First-principles data

Q: What does PET-MAD-S 1.6 (machine-learned potential) give for Ga(Si) in SrRhGeSi2 (space group I4mm, No. 107) (1/10 substitution)?
A: The substitution energy is -0.1 eV.

Q: What does HSE06+D3 give for a sheet of HfW2O8 (space group P-3m1) (2 layers)?
A: The cleavage energy is 0.4 J/m2.

Task: estimate the PBEsol result for La3Li3Bi3Sb (space group Cc, No. 9).
Answer: formation energy -0.8 eV/atom

Task: estimate the MS-B86bl result for the Ta2NbSi2 (100) surface (space group P4/mbm, No. 127) (13.4 Å thick film).
Answer: calculated band gap 0.0 eV

Task: estimate the LDA result for a film, in (0001) orientation, of NiCu2Al2 (ca. 10 Å thick, in the ordered crystal's own setting, outermost Al sites occupied by Mn).
Answer: density of states within about 0.2 eV of the Fermi level 1.066 states/eV per atom, spin polarisation near the Fermi level -30.17 % and largest spin moment on one atom 3.184 μB

Q: What does mBEEF give for a neutral La vacancy (site 2 of 2) in La2PbSnO6 (space group R3) (40-atom cell, from the pure elements) (remark: doubtful: it includes the strain energy of another functional's geometry)?
A: The formation energy is 10.0 eV.

Task: estimate the HISS result for the Ti2Ge (101) surface (space group I4/mcm, No. 140) (15.6 Å thick film) (remark: doubtful: it includes the strain energy of another functional's geometry).
Answer: surface energy 2.1 J/m2

Task: estimate the HSE06 result for the CsInBr3 (110) surface (space group Fm-3m, No. 225) (12.1 Å thick film).
Answer: calculated smallest direct gap 1.525 eV

Task: estimate the r2SCAN result for the MgCd2STe2 (010) surface (space group Imm2, No. 44) (19.9 Å thick film).
Answer: surface energy 0.3 J/m2

Task: estimate the PBEsol result for v(Ru)⁰ (next to 6 Al and 2 Ti) in TiRu6Al5 (space group I4/mmm, No. 139) (24-atom host supercell) (remark: doubtful).
Answer: density of states within about 0.4 eV of the Fermi level 0.646 states/eV per atom

Q: What does PBEsol give for the CaCuBi (110) surface (space group F-43m, No. 216) (9.3 Å thick film)?
A: The work function is 3.2 eV.

Q: What does HISS give for a film, in (100) orientation, of BaSr8Ca4 (ca. 7 Å thick, in the ordered crystal's own setting, outermost Ca sites occupied by Li) (remark: doubtful)?
A: The density of states within about 0.2 eV of the Fermi level is 0.880 states/eV per atom.